YLu3Sb2Te2 (Cm) by PET-OMAD-S (machine-learned potential) (remark: doubtful: the reference from which the result counts may be unsound) => Y₂SbTe–Lu₂SbTe mixing energy (R3̄m endmembers as reference) 14.91 meV/atom